Simulation summary

1. p(2×2)-reconstructed Si(100) slab (initially adsorbate-free, tilted dimers) with F added at a surface density of 1.7 nm⁻², recoil ejection of F from the surface, outermost F atom with 1 F-Si bond to the surface, 6.785 eV recoil along the outward surface normal, 1.18 nm² cell, 0 K, single trajectory: r²SCAN molecular dynamics restoring force on the fluorine atom at t = 6.78 fs 3.91 eV/Å, restoring force on the fluorine atom at t = 14.93 fs 2.94 eV/Å, restoring force on the fluorine atom at t = 23.28 fs 2.15 eV/Å, restoring force on the fluorine atom at t = 35.69 fs 1.10 eV/Å, restoring force on the fluorine atom at t = 50.7 fs 0.39 eV/Å, restoring force on the fluorine atom at t = 67.66 fs 0.22 eV/Å